Calculated properties

crystal	space group	functional	mean atomic volume [A^3/atom]
CsMgVI6	C2	r²SCAN+U+rVV10	44.2